DFT results

crystal & symmetry & theory & result \\
\hline
NaTlO$_2$ & R$\bar{3}$m & hybrid DFT (HSE06) & calculated band gap 1.84 eV \\
PrHg6 & P4/mmm & DFT (r2SCAN) & density 12.24 g/cm³; energy above competing phases 22 meV/atom; states at Fermi level 0.48 per eV per atom \\
lithium tetracyanoborate & P$\bar{4}$3m & hybrid DFT (HSE06) & volume 16.7 Å³ per atom \\
Ba$_2$InOsO$_6$ & Fm$\bar{3}$m & DFT (r2SCAN) & density 8.03 g/cm³; energy above competing phases -49 meV/atom; cohesive energy 5.39 eV/atom \\